First-principles data

Calculations on Pt3Ni3Ge2Si [P-62m] with SCAN yield a density of states within about 0.2 eV of the Fermi level of 0.268 states/eV per atom.
Calculations on ZrVIr [Imma] with DFT (LDA) yield a density of states within about 0.2 eV of the Fermi level of 0.783 states/eV per atom.
Calculations on Ti4GaN2S [P-6m2] (at the lattice parameters of Ti4GaC2S) with DFT-r2SCAN yield a density of states within about 0.2 eV of the Fermi level of 0.535 states/eV per atom.
With vdW-DF-cx, we obtain for Ti2GaB6 [R-3m] a density of states within about 0.2 eV of the Fermi level of 0.200 states/eV per atom.
Calculations on VWP2 [Pmc21] with r2SCAN+SOC yield a density of states within about 0.2 eV of the Fermi level of 0.571 states/eV per atom.
With DFT-HSE06, we obtain for β-WP2 a density of states within about 0.2 eV of the Fermi level of 0.139 states/eV per atom.
Calculations on ordered Hf0.5Zr0.5WGe [I4mm] with MS0 yield a density of states within about 0.2 eV of the Fermi level of 0.469 states/eV per atom.
With DFT (LDA), we obtain for MgBaSi [P4/nmm] a density of states within about 0.2 eV of the Fermi level of 0.772 states/eV per atom.
With WC, we obtain for TiFeCoGa [F-43m] (at the lattice parameters of TiFeCoAl) a density of states within about 0.2 eV of the Fermi level of 0.199 states/eV per atom, a mean Fermi velocity of 2.261 10⁵ m/s and a largest spin moment on one atom of 0.000 μB.
Calculations on Ba2CoGa [R3m] (uniaxial [11-20] strain of +1%) with MS-B86bl yield a density of states within about 0.2 eV of the Fermi level of 1.207 states/eV per atom, an energy relative to the unstrained cell of -0.022 meV/atom and a uniaxial stress, positive in tension of 0.070 GPa.
Calculations on L10 VRh (at the lattice parameters of VPt) with WC yield a density of states within about 0.2 eV of the Fermi level of 1.210 states/eV per atom, a mean Fermi velocity of 4.336 10⁵ m/s and a largest spin moment on one atom of 0.000 μB.
With TPSS, we obtain for Y2ZrC3 [I4/mmm] a density of states within about 0.2 eV of the Fermi level of 0.620 states/eV per atom.
With DFT-HSE06, we obtain for Mg4IrPtSi2 [P-6m2] a density of states within about 0.2 eV of the Fermi level of 0.127 states/eV per atom.
Calculations on CaLaPdCu [Amm2] with DFT-PBEsol yield a density of states within about 0.2 eV of the Fermi level of 0.687 states/eV per atom, a mean Fermi velocity of 3.864 10⁵ m/s, a shear modulus (Hill average) of 21.02 GPa, a Young's modulus (Hill average) of 56.02 GPa, a Drude plasma energy (mean over directions) of 3.780 eV and a resistivity times mean free path, ρλ (mean over directions) of 15.58 10⁻¹⁶ Ω m².
Calculations on V2SSe2Te [P3m1] with DFT-r2SCAN yield a density of states within about 0.2 eV of the Fermi level of 0.545 states/eV per atom, a spin polarisation near the Fermi level of 80.44 % and a largest spin moment on one atom of 1.420 μB.
Calculations on Zr5AlC2 [P-6m2] with OFR2 yield a density of states within about 0.2 eV of the Fermi level of 0.425 states/eV per atom.
Calculations on CaPdAl6 [P4/mmm] with LAK yield a density of states within about 0.2 eV of the Fermi level of 0.270 states/eV per atom.
Calculations on YTaN2 [P63/mmc] with r2SCAN+SOC yield a density of states within about 0.2 eV of the Fermi level of 0.025 states/eV per atom.
With DFT (LDA), we obtain for WGaAl2 [I4/mmm] a density of states within about 0.2 eV of the Fermi level of 0.642 states/eV per atom and a mean Fermi velocity of 3.802 10⁵ m/s.
Calculations on Sc2C [P-3m1] ((0001) in-plane biaxial strain of +1%) with WC yield a density of states within about 0.2 eV of the Fermi level of 0.955 states/eV per atom, a mean Fermi velocity of 2.080 10⁵ m/s, an energy relative to the unstrained cell of 2.742 meV/atom and a mean in-plane stress, positive in tension of 2.391 GPa.
With r2SCAN+SOC, we obtain for Ta3Mo5 [Amm2] a density of states within about 0.2 eV of the Fermi level of 0.522 states/eV per atom.
Calculations on ordered CdS0.25Se0.5Te0.25 [P4/mmm] with DFT-PBEsol yield a density of states within about 0.2 eV of the Fermi level of 0.206 states/eV per atom.
Calculations on NbRuCuAl [F-43m] with DFT-PBEsol yield a density of states within about 0.2 eV of the Fermi level of 0.931 states/eV per atom, a mean Fermi velocity of 2.546 10⁵ m/s, a shear modulus (Hill average) of 44.84 GPa, a Young's modulus (Hill average) of 125.3 GPa, an elastic constant C11 of 225.9 GPa and an elastic constant C12 of 191.3 GPa.
Calculations on Ti2MoAl2 [Amm2] with AM05 yield a density of states within about 0.2 eV of the Fermi level of 0.769 states/eV per atom.